First-principles data

Q: What does hybrid DFT (HSE06) give for orthorhombic InCu2BSe4 (No. 42)?
A: The lowest photon energy hν with α ≥ 10 μm⁻¹ is 2.090 eV, the reflectivity at 589 nm is 27.52 %, the real part of the complex refractive index at 589 nm is 3.125, the extinction coefficient at 589 nm is 0.478, the real part of the complex refractive index at 193 nm is 2.139 and the extinction coefficient at 193 nm is 1.742.

Task: estimate the DFT (PBEsol) result for monoclinic Cu2Ti4W2Ta (No. 12) (on the lattice of TaW2Ti4Mo2).
Answer: D(E) averaged from about 0.2 eV below to about 0.2 eV above EF 1.143 states/eV per atom

Q: What does DFT (r2SCAN) give for rhombohedral SnCr2FeO6 (No. 146)?
A: The D(E) averaged from about 0.2 eV below to about 0.2 eV above EF is 0.497 states/eV per atom, the degree of spin polarisation around EF is 100 % and the maximum local spin moment is 3.696 Bohr magnetons.

Task: estimate the DFT (r2SCAN) result for orthorhombic GaIn2N3 (No. 71).
Answer: hole effective mass mh* harmonically averaged over directions 0.663 m0

Task: estimate the DFT (PBEsol) result for rhombohedral TlKI2 (No. 166).
Answer: elastic tensor component C33 19.22 GPa, elastic tensor component C44 12.03 GPa, ν (Hill average) 0.312, longitudinal wave velocity of the polycrystalline aggregate 2.184 km/s, aggregate shear-wave velocity VS 1.141 km/s and elastic Debye temperature θD 109.1 K

Q: What does WC give for hexagonal Zn12ZrHfY2 (No. 187)?
A: The D(E) averaged from about 0.4 eV below to about 0.4 eV above EF is 0.442 states/eV per atom.

Task: estimate the TM result for triclinic C30H20OTe (No. 2).
Answer: theoretical min. direct gap 1.451 eV

Q: What does DFT (PBEsol) give for orthorhombic Ge3SeTe2 (No. 59) (-1.2% uniaxial strain along [100])?
A: The E_strain is 1.047 meV atom⁻¹ and the σ (uniaxial, tension positive) is -1.049 GPa.

Task: estimate the r²SCAN+D3(BJ) result for HfTiSe4 (C2).
Answer: enthalpy of formation -1.41 eV/atom

Task: estimate the DFT (PBEsol) result for orthorhombic VTl3O4 (No. 44).
Answer: bulk modulus B0 26 GPa

Q: What does PBEsol+SOC give for tetragonal IrCo5 (No. 123)?
A: The D(E) averaged from about 0.2 eV below to about 0.2 eV above EF is 1.310 states/eV per atom, the maximum local spin moment is 1.656 Bohr magnetons and the largest orbital moment magnitude on any atom is 0.065 Bohr magnetons.

Q: What does hybrid DFT (HSE06) give for hexagonal ZnLuGe (No. 194) (remark: doubtful: it relaxed to a cell whose proportions differ from the given one's by over 8%)?
A: The bulk modulus B0 is 83 GPa.